amorphous InGaZnO4 of low density (5.53 g/cm³), In atom (bonded to 6 O; to 5 O without the defect; 3.19 Å from the defect) at an O vacancy holding one H (charge +1; as H on metal; the missing O was bonded to 2 In and 1 Zn; nearest metals In at 1.9 Å, In at 2.0 Å, In at 3.2 Å, Zn at 3.4 Å and In at 3.4 Å) / r²SCAN (remark: such values missed their lab check, which had only other elements; a learned potential made the glass; includes a lasting rearrangement of the glass) / ¹¹⁵In quadrupolar coupling constant C_Q: -394 MHz / asymmetry ηQ of the quadrupole coupling tensor: 0.51